Simulation summary

* InSc3YN5 [#8], -1.5% isotropic strain within the (010) plane: PBEsol unit cell dimension a 10.62 angstrom, cell parameter along the b axis 3.283 angstrom, unit-cell parameter c 7.810 angstrom, density 5.729 g cm⁻³, mean nearest-neighbor separation 2.224 angstrom, d_min(In–first shell) 2.228 angstrom